Crystal & Method & Result \\
\hline
B hopping along Si⁰-Ge(for Si²⁺)-O at a Si(001)/SiO2 interface, model A (entry 32: Si-Si 2.36 Å, Si-O-Si 142°) at -5.0% strain & r2SCAN (VASP, relaxed, arrangements: 3, force limit: 0.03, spin orbit: False) & total-energy change for the migration step -0.640 eV \\
O$_{2}$/Os(0001) system at 1/4 ML O precoverage & the mean of r2SCAN and BEEF-vdW & O$_{2}$ dissociation energy barrier ΔE‡ 0.00 eV; energy change on dissociative chemisorption of O$_{2}$ -4.02 eV; work function of the surface without the incoming O$_{2}$ 5.46 eV \\